{"compound": "WC-type RuB", "method": "r²SCAN", "critical temperature for superconductivity with Coulomb parameter μ* = 0.10 [K]": 0.00, "critical temperature for superconductivity with Coulomb parameter μ* = 0.16 [K]": 0.00}
{"compound": "KNaSe", "space_group": "Pnma", "system": "at 300 K", "method": "r2SCAN+rVV10", "a-axis lattice thermal conductivity of a single 100 nm grain [W/(m K)]": 1.3, "b-axis κ_ph within one 100 nm crystallite [W/(m K)]": 1.8, "intragranular κ_lat along the c axis (grain size 100 nm) [W/(m K)]": 1.4}
{"compound": "ordered Sn0.75Ge0.25Te", "space_group": "R3m", "method": "r2SCAN + SOC", "remark": "The undoped crystal's own electrons and holes change the coefficient by 10 μV/K or more up to 10¹⁸ per cm³ at 300 K, up to 10¹⁹ at 600 K and up to 10¹⁹ at 900 K, and the second set's often at heavier doping and lower temperature too. Those values hang on the gap, and on giving electrons and holes the same relaxation time. r2SCAN usually makes a gap too narrow. HSE06 gives these bands a gap of 0.17 eV", "σ/τ (undoped, 300 K) [×10¹⁸ per Ω m s]": 0.10, "σ/τ (undoped, 600 K) [×10¹⁸ per Ω m s]": 0.84, "σ/τ (undoped, 900 K) [×10¹⁸ per Ω m s]": 2.8}
{"compound": "SrC2O2N2", "space_group": "R3c", "method": "r²SCAN", "calculated E_g (nonpolar reference) [eV]": 4.93}